| compound | symmetry | functional | energy at which direct absorption first reaches 1 per micrometre [eV] | calculated absorption onset energy minus bandgap [eV] | energy at which direct absorption first reaches 10 per micrometre [eV] | α_direct at λ = 589 nm [per μm] | ideal solar cell efficiency for a 0.5 μm thick absorber with direct absorption only [%] |
|---|---|---|---|---|---|---|---|
| CuF2 | C2/m | r²SCAN shifted to the HSE06 gap | 4.18 | 0.18 | 4.37 | 0.00 | 0.0 |
| C5H7O2Tl | Iba2 | r²SCAN+rVV10 shifted to the HSE06 gap | 4.15 | 0.23 | 4.20 | 0.00 | 0.0 |
| CeHCl₅ | C2/c, #15 | r²SCAN+rVV10 shifted to the HSE06 gap | 3.03 | 0.11 | 3.27 | 0.00 | 4.3 |
| KNa₂AgO₂ | Pnnm, #58 | r²SCAN shifted to the HSE06 gap | 3.67 | 0.51 | 4.20 | 0.00 | 0.8 |
| K₂BiF₅ | Pnma, #62 | r²SCAN shifted to the HSE06 gap | 6.51 | 0.32 | 6.74 | 0.00 | 0.0 |
| Zn2MnTa2O8 | C2/c | r²SCAN+U shifted to the HSE06 gap | 4.23 | 0.02 | 4.55 | 0.00 | 0.0 |
| C₁₃H₁₃AgN₄O₄S | P-1, #2 | r²SCAN+rVV10 shifted to the HSE06 gap | 3.91 | 0.05 | 4.15 | 0.00 | 0.1 |
| Al₂Te₂O₇ | C2/c, #15 | r²SCAN shifted to the HSE06 gap | 4.38 | 0.15 | 5.02 | 0.00 | 0.0 |
| C₁₆H₃₂Cl₂Ga₂N₂O₂ | P-1, #2 | r²SCAN+rVV10 shifted to the HSE06 gap | 4.00 | 0.11 | 4.00 | 0.00 | 0.0 |
| KNa₂PuI₆ | R3, #146 | r²SCAN+rVV10 shifted to the HSE06 gap | 3.76 | 0.88 | 5.26 | 0.00 | 1.0 |
| RhF₃ | Cmc2₁, #36 | r²SCAN shifted to the HSE06 gap | 2.77 | 0.11 | 3.02 | 0.00 | 7.2 |
| AgHP₂O₆ | C2/c, #15 | r²SCAN+rVV10 shifted to the HSE06 gap | 4.43 | 0.39 | 5.41 | 0.00 | 0.0 |
| GaH4Br | P1 | r²SCAN+rVV10 shifted to the HSE06 gap | 4.10 | 0.39 | 4.23 | 0.00 | 0.0 |
| KNaCrO₄ | P3m1, #156 | r²SCAN shifted to the HSE06 gap | 4.52 | 0.07 | 4.62 | 0.00 | 0.0 |
| PbCu₂TeO₆ | P1, #1 | r²SCAN shifted to the HSE06 gap | 2.82 | 0.01 | 2.87 | 0.00 | 6.8 |
| CaCd2NpO6 | R3 | r²SCAN shifted to the HSE06 gap | 4.61 | 0.80 | 4.74 | 0.00 | 0.0 |
| KBa₂CoO₄ | I4/mmm, #139 | r²SCAN+U shifted to the HSE06 gap | 4.12 | 0.65 | 4.54 | 0.00 | 0.4 |
| CsLiUCl₆ | P312, #149 | r²SCAN+U shifted to the HSE06 gap | 3.32 | 0.03 | 4.88 | 0.00 | 0.5 |
| C14H17N3O2 | P-1 | r²SCAN+rVV10 shifted to the HSE06 gap | 3.64 | 0.06 | 3.70 | 0.00 | 0.8 |
| MgZn₃S₄ | I-42m, #121 | r²SCAN shifted to the HSE06 gap | 3.64 | 0.02 | 4.71 | 0.00 | 0.7 |
| KCuO | I4/mmm | r²SCAN shifted to the HSE06 gap | 3.10 | 0.20 | 3.95 | 0.00 | 3.3 |
| ZnNiP₂O₇ | P-1, #2 | r²SCAN+U shifted to the HSE06 gap | 5.64 | 0.10 | 6.90 | 0.00 | 0.0 |
| double perovskite NaLa₂TaO₆ | - | r²SCAN shifted to the HSE06 gap | 5.96 | 0.26 | 6.22 | 0.00 | 0.0 |
| C6H28As4N2O20Zn4 | P-1 | r²SCAN+rVV10 shifted to the HSE06 gap | 5.86 | 0.51 | 6.62 | 0.00 | 0.0 |
| TlSrMoF₆ | P-31c, #163 | r²SCAN+U shifted to the HSE06 gap | 4.25 | 0.26 | 5.98 | 0.00 | 0.0 |
| Rb₃Bi₂Cl₉ | P321, #150 | r²SCAN+rVV10 shifted to the HSE06 gap | 3.97 | 0.03 | 4.24 | 0.00 | 0.0 |
| K₂GeSi₆O₁₅ | Cc, #9 | r²SCAN shifted to the HSE06 gap | 7.31 | 0.79 | 8.34 | 0.00 | 0.0 |
| C30H34N8O8 | P-1 | r²SCAN+rVV10 shifted to the HSE06 gap | 3.53 | 0.01 | 3.53 | 0.00 | 1.0 |
| BaReH₉ | P6₃/mmc, #194 | r²SCAN shifted to the HSE06 gap | 5.53 | 0.50 | 5.97 | 0.00 | 0.0 |
| beta-TlNO₃ | - | r²SCAN shifted to the HSE06 gap | 4.73 | 0.05 | 4.83 | 0.00 | 0.0 |
| RbCmSe2 | R-3m | r²SCAN+rVV10 shifted to the HSE06 gap | 2.84 | 0.13 | 3.43 | 0.00 | 6.1 |
| KSc3Cr2O8(OH)6 | R-3m | r²SCAN shifted to the HSE06 gap | 4.23 | 0.02 | 4.28 | 0.00 | 0.0 |